Calculated properties

gaseous SeI2 by PBE0-D3(BJ) -> magnitude of the dipole moment 0.10 D, HOMO energy, E_HOMO -6.62 eV, calculated HOMO–LUMO gap 3.31 eV, zero point energy 3.5 kJ mol⁻¹, S°_298 331 J/(mol K), strongest IR band position (harmonic) 254 cm-1
gaseous SiBrI3 by PBE0-D3(BJ) -> μ_D 0.27 D, HOMO eigenvalue -7.74 eV, calculated HOMO-LUMO gap 5.27 eV, zero-point vibration energy 11.5 kJ mol⁻¹, absolute entropy at 298 K and standard pressure 407 J/(mol K)
gaseous Ru(C12H27P)2(C3H5O3)2(CO)2 (C12H27P has SMILES CCCCP(CCCC)CCCC, C3H5O3 has SMILES COCC(=O)[O-]), from the crystal with space group C2/c, 2 formula units per primitive cell by rev-vdW-DF2 -> net dipole moment 0.65 D, mean r(Ru–C) 1.868 Å, mean r(Ru–O) 2.109 Å, mean r(Ru–P) 2.396 Å
gaseous PtI, name: platinum monoiodide by ωB97M-V without VV10//ωB97X-D3(BJ) -> magnitude of the dipole moment 3.40 D
gaseous Rh(C5Me5)(CO), name: carbonyl(pentamethylcyclopentadienyl)rhodium by ωB97M-V without VV10//ωB97X-D3(BJ) (remark: a ground state's spin is unsure) -> magnitude of the dipole moment 3.10 D
gaseous [Ga(NHtBu)3]2 by PBE0-D3(BJ) -> magnitude of the dipole moment 0.01 D, HOMO energy, E_HOMO -5.65 eV, calculated HOMO–LUMO gap 5.29 eV, zero point energy 2185.7 kJ mol⁻¹, S°_298 1031 J/(mol K), strongest IR band position (harmonic) 1265 cm-1
gaseous Rh(CH3O)(CO)2 by ωB97X-D3(BJ) -> permanent electric dipole moment (μ) 0.38 D
an isolated pair of neutral Si and Bi atoms, lowest electronic state found, positive if the Bi end is positive by scalar-relativistic r2SCAN -> dipole moment at a separation of 0.25 Å 0.16 D, dipole moment at a separation of 0.3 Å 1.21 D, dipole moment at a separation of 0.35 Å 2.29 D, dipole moment at a separation of 0.4 Å 2.73 D, dipole moment at a separation of 0.45 Å 0.44 D, dipole moment at a separation of 0.5 Å -1.18 D